Calculated properties

Formula & Space group & Case & Functional & Remark & Result \\
\hline
TaVAl & Imma, No. 74 & - & PBEsol & - & density of states within about 0.2 eV of the Fermi energy 0.818 states/eV per atom; Hill-averaged shear modulus G$_H$ 103.2 GPa; isotropic Young's modulus in the Voigt–Reuss–Hill (VRH) scheme 260.8 GPa; direction-averaged ω$_p$ 3.838 eV; orientation-averaged ρλ product 11.56 10⁻¹⁶ Ω m²; ν$_{VRH}$ 0.264 \\
ScNiGe & P-62m & - & HSE06 & - & density of states within about 0.2 eV of the Fermi energy 0.441 states/eV per atom \\
NbReSeTe3 & P3m1 & - & LDA & - & density of states within about 0.2 eV of the Fermi energy 0.795 states/eV per atom \\
Pt7Ga & Fm-3m & on the lattice of Rh7Ga & HSEsol & doubtful & density of states within about 0.2 eV of the Fermi energy 0.821 states/eV per atom \\
NbRu & P4/nmm, No. 129 & - & AM05 & - & density of states within about 0.2 eV of the Fermi energy 1.015 states/eV per atom; ⟨v$_F$⟩ 2.954 10⁵ m/s \\
NbAu & Cmme, No. 67 & - & LDA & - & density of states within about 0.2 eV of the Fermi energy 0.591 states/eV per atom; ⟨v$_F$⟩ 5.497 10⁵ m/s \\
HfW$_2$S$_6$ & P$\bar{3}$1m, No. 162 & - & rVV10 & - & density of states within about 0.2 eV of the Fermi energy 0.508 states/eV per atom \\
CsVS$_2$ & C2/c, No. 15 & under uniaxial strain of -2% in the [010] direction & PBEsol & - & density of states within about 0.2 eV of the Fermi energy 0.579 states/eV per atom; degree of spin polarisation around E$_F$ -48.61 %; highest spin moment of any atom 0.334 μB; E$_{strain}$ 0.709 meV per atom; applied uniaxial stress (σ > 0 for tension) -0.391 GPa \\
Hf$_2$TaW$_2$N$_5$ & P3m1, No. 156 & - & r2SCAN+SOC & - & density of states within about 0.2 eV of the Fermi energy 0.310 states/eV per atom \\
V$_3$Mo$_2$Rh & P4/mmm, No. 123 & using the Ta$_3$Mo$_2$Rh cell parameters & HSE06 & - & density of states within about 0.2 eV of the Fermi energy 0.507 states/eV per atom \\
PdAu$_2$Zn & I$\bar{4}$m2, No. 119 & - & PBEsol & - & density of states within about 0.2 eV of the Fermi energy 0.247 states/eV per atom; ⟨v$_F$⟩ 10.78 10⁵ m/s; Hill-averaged shear modulus G$_H$ 28.31 GPa; isotropic Young's modulus in the Voigt–Reuss–Hill (VRH) scheme 80.48 GPa; c$_{11}$ 184.2 GPa; c$_{12}$ 175.1 GPa \\
CrB & Cmcm, No. 63 & - & WC & - & density of states within about 0.2 eV of the Fermi energy 0.664 states/eV per atom; ⟨v$_F$⟩ 3.413 10⁵ m/s \\